Computed values

Bi₂Si₂O₇ in C2/m, In-on-Si substitution, 1 in 6; HSE06 (remark: doubtful: a missing or small moment may come from starting with too little spin, or none); energy of substitution: 6.7 eV
Pt2B in P63/mmc, Co substituting for Pt, 1 in 16; r2SCAN; energy of substitution: 0.4 eV
ZrNiCuZn in F4̄3m, Mn-on-Ni substitution, 1 in 8; r2SCAN; energy of substitution: 1.0 eV
HfNb2Mo in F-43m, Zr substituting for Hf, 1 in 8; MACE-MPA-0 (machine-learned potential); energy of substitution: 0.1 eV
La₂TiIr₃Si₄ in C222, As-on-Si substitution (site 2 of 3), 1 in 12; PET-OMAD-S (machine-learned potential); energy of substitution: 0.5 eV
WB in C2/c, Pt-on-W substitution, 1 in 14; r²SCAN+SOC; energy of substitution: 2.0 eV
SrMg₂Sn₂ in Cmme, Ge-on-Sn substitution (4-fold site), 1 in 12; r2SCAN (remark: doubtful: it includes the strain energy of another functional's geometry); energy of substitution: 0.2 eV
TlAu₃O₆ in C2/m, Pb-on-Au substitution (site 2 of 2), 1 in 9; rVV10; energy of substitution: -1.1 eV
monoclinic Gd2O3 in C2/m, La substituting for Gd (site 2 of 3), 1 in 12; HSE06 (remark: doubtful: it includes the strain energy of another functional's geometry); energy of substitution: 0.1 eV
MgZn5S5Se in P3m1, Te substituting for Se, 1 in 4; HSE06 (remark: doubtful: it includes the strain energy of another functional's geometry); energy of substitution: 0.9 eV
HgAt₂ in P4₂/nmc, Li-on-Hg substitution, 1 in 8; PET-MAD-S 1.6+D3(BJ) (machine-learned potential); energy of substitution: -1.4 eV
LaIr₂Al₃ in P6/mmm, Y-on-La substitution, 1 in 6; r²SCAN-L (remark: doubtful: it includes the strain energy of another functional's geometry); energy of substitution: -0.2 eV
rock-salt ZrN in Fm3̄m, Re-on-Zr substitution, 1 in 16; r2SCAN; energy of substitution: 5.2 eV
L12 Pt₃Al, Be-on-Al substitution, 1 in 8; r2SCAN; energy of substitution: 1.9 eV
Sn₂Ge₄SeTe₅ in P3m1, Sb-on-Sn substitution (3-fold site), 1 in 6; WC (remark: doubtful: it includes the strain energy of another functional's geometry); energy of substitution: 1.1 eV
IrNiSi₄ in R3̄m, Sb-on-Si substitution (4-fold site), 1 in 16; r2SCAN; energy of substitution: 1.8 eV
Ba₅InSi₂ in Fmmm, Cd-on-In substitution, 1 in 4; mBEEF (remark: doubtful: it includes the strain energy of another functional's geometry); energy of substitution: 0.5 eV
Mg₆Ga₅N in R3̄c, Si-on-Ga substitution (10-fold site), 1 in 10; PET-OMat-S (machine-learned potential); energy of substitution: 0.5 eV
A15 Ta₃Au, Co-on-Ta substitution, 1 in 24; MACE-MPA-0 (machine-learned potential); energy of substitution: 0.4 eV
Cs4HCl2Br in P2/m, Ba substituting for Cs (next to 2 Br, 3 Cl and 1 H), 1 in 16; MACE-MPA-0 (machine-learned potential); energy of substitution: 0.1 eV
TiVCl₆ in C2/m, Zr-on-vanadium substitution, 1 in 4; r²SCAN+D3(BJ); energy of substitution: -2.1 eV
CaNi4O8 in R-3m, Au substituting for Ni (site 1 of 2), 1 in 8; r2SCAN (remark: doubtful: it includes the strain energy of another functional's geometry); energy of substitution: 4.0 eV
NaBTiO4 in I-4, In substituting for B, 1 in 5; vdW-DF3-opt2 (remark: doubtful: it includes the strain energy of another functional's geometry); energy of substitution: 3.3 eV
wurtzite-derived Zn₂PN₃, Pb-on-Zn substitution, 1 in 12; r2SCAN; energy of substitution: 3.8 eV
Pt₃Si in Pnma, Ga-on-Si substitution, 1 in 8; HSE06; energy of substitution: 0.4 eV
Cd5Zn2Se7 in Cm, As substituting for Se (site 1 of 7), 1 in 21; r²SCAN+D3(BJ) (remark: doubtful: it includes the strain energy of another functional's geometry); energy of substitution: 2.2 eV
stannite Cu₂ZnSiTe₄, Ga-on-Cu substitution, 1 in 8; r2SCAN (remark: doubtful); energy of substitution: 1.6 eV
Co₃CuAl₄ in P4/mmm, Cd-on-Al substitution (13-fold site), 1 in 16; AM05 (remark: doubtful: it includes the strain energy of another functional's geometry); energy of substitution: 1.6 eV
Ga₃PAsSb in Pm, Sn-on-Ga substitution (site 6 of 6), 1 in 12; LDA (remark: doubtful: it includes the strain energy of another functional's geometry); energy of substitution: 1.1 eV
ordered LaGa₀.₅Al₂.₅ in Amm2, Pb-on-Ga substitution, 1 in 4; r²SCAN+SOC (remark: doubtful); energy of substitution: 0.6 eV
CuBC₄N₄ in P4̄3m, Ru-on-Cu substitution, 1 in 4; BLYP (remark: doubtful: it includes the strain energy of another functional's geometry); energy of substitution: 2.5 eV
La₂PoH₄ in R3̄m, I-on-Po substitution, 1 in 4; HSE06; energy of substitution: 0.5 eV